Computed values

Crystal, Symmetry, System, Functional, Remark, Result
Mn on W's site beside an adatom of H in free-standing monolayer 2H-WSe2, -, -, r²SCAN+rVV10 + spin-orbit coupling, the same atoms are lower as another defect; such values missed their lab check, double acceptor level (2-/-) above E_v 2.10 eV; double acceptor level (2-/-) below E_c -0.69 eV; (-1/-2) charge transition level relative to the vacuum level -2.99 eV
Ta on W's site beside an adatom of H in free-standing monolayer 2H-WS2, -, -, r²SCAN+rVV10, the same atoms are lower as another defect; such values missed their lab check, acceptor level (-/0) above E_v 2.09 eV; acceptor level (-/0) below E_c -0.12 eV; (0/-1) charge transition level relative to the vacuum level -3.86 eV
HfO2, Pca21, "P on O's site, on the 4a site with 3 Hf + 1 O neighbours at a mean 2.21 Å", G0W0 from r²SCAN + r²SCAN relaxation energies, a charge may not be stable; the host's gap may be too narrow; not converged with the cell's size; not checked against measurements, donor level (0/+) above E_v 3.48 eV; acceptor level (-/0) above E_v 3.38 eV
alpha-germanium(II) selenide, "Pnma, #62", substitutional P on the Ge site (P_{Ge}), HSE06, this method missed its lab check, transition level (-/+) above E_v 0.89 eV; transition level (-/+) below E_c 0.47 eV
4H-carborundum, -, "substitutional Hf on the C site (Hf_{C}), on the 2b site with 4 Si neighbours at a mean 1.88 Å", r²SCAN with HSE06 band edges, "spin-orbit coupling matters here, and is left out; less sure for a partly filled d or f shell; an unsure finite-size correction; the host's gap may be too narrow", triple donor level (2+/3+) above E_v 0.33 eV; triple donor level (2+/3+) below E_c 2.81 eV
α-aluminium oxide, -, Ta in an interstitial position (Ta_{i}), DD-RSH-CAM, "a lower state may be missing; the guest may have taken a host atom's site; spin-orbit coupling matters here, and is left out; less sure for a partly filled d or f shell; the host's gap may be too wide; this method missed its lab check", transition level (3+/4+) above E_v 5.74 eV; transition level (3+/4+) below E_c 4.24 eV
ZnInGaO4 (IGZO), "R3m, #160", substitutional Ca on the Ga site (Ca_{Ga}), HSE06, the host's gap may be too narrow; not checked against measurements, acceptor level (-/0) above E_v 0.58 eV; acceptor level (-/0) below E_c 2.46 eV
adatom of S on the S face on free-standing monolayer WSSe (Janus 2H), -, -, r²SCAN+rVV10, the carrier is lower when delocalised; such values missed their lab check, acceptor level (-/0) above E_v 2.24 eV; acceptor level (-/0) below E_c -0.39 eV; (0/-1) charge transition level relative to the vacuum level -3.42 eV
c-boron nitride, -, O in an interstitial position (O_{i}), r²SCAN with HSE06 band edges, a lower state may be missing; the host's gap may be too narrow, donor level (0/+) above E_v 1.61 eV; donor level (0/+) below E_c 4.18 eV
N on S's site in free-standing monolayer GaS, -, -, r²SCAN+rVV10, such values missed their lab check, donor level (0/+) above E_v -0.04 eV; donor level (0/+) below E_c 2.85 eV; (+1/0) charge transition level relative to the vacuum level -6.54 eV; acceptor level (-/0) above E_v 1.23 eV; acceptor level (-/0) below E_c 1.58 eV; (0/-1) charge transition level relative to the vacuum level -5.27 eV
MgO, Fm-3m, "C on O's site, in its lowest form at each charge", DD-r²SCAN, not checked against measurements, "double acceptor level (2-/-) above E_v 6.33 eV; pressure coefficient of ε(-1/-2) − E_V 37 meV/GPa; shift per unit pressure of the (-1/-2) trap depth measured from the conduction band edge, E_C − E_T 28 meV/GPa"
extra La atom in phosphosilicate glass with one P to eight Si, -, mean over cells' lowest sites, r2SCAN, not checked against measurements; the glass is a bond-switching model, transition level (+/3+) above E_v 2.02 eV; donor level (0/+) above E_v 4.04 eV